At the r²SCAN+D3(BJ) level, TiBr4 (C2/c) (+1.2% biaxial strain in the (001) plane) shows a calculated band-gap energy of 1.98 eV.
At the GGA-PBEsol level, HfSn$_3$O$_8$ (Cmmm, no. 65) shows a calculated band-gap energy of 0.98 eV.
At the GGA-PBE level, ordered Zn$_{0.5}$Cd$_{0.5}$O (Cm, no. 8) ((010) biaxial strain, ε = +2%) shows a calculated band-gap energy of 0.00 eV.
According to HSE06@PBE, MgCd$_2$ZnTe$_4$ (Cm, no. 8) (+0.5% [001] uniaxial strain) has a calculated band-gap energy of 1.72 eV.